Calculated properties

| crystal | symmetry | functional | remark | result |
|---|---|---|---|---|
| NbCoB2 | Pnma | r2SCAN+rVV10 | - | net moment 0.00 μB per atom |
| SrCu2O3 (strontium copper oxide) | I4_1/amd, #141 | r2SCAN+rVV10 | - | volume 13.7 Å³ per atom |
| Ta2OsIr | I4/mmm | r2SCAN | - | volume 16.0 Å³ per atom |
| ordered SmMg1.5Cd0.5 | P4/mmm, #123 | r2SCAN | 4f moments left out | largest atomic moment 0.13 μB; magnetisation 0.04 T; size of the spin polarisation at Fermi level 13 %; lead of parallel spins over the best other order 11 meV per magnetic atom |